Simulation summary

- PdMg₂F₆ (space group P-31m, trigonal): PBEsol with ACBN0's U's calculated energy gap E_g at the ACBN0 level 4.05 eV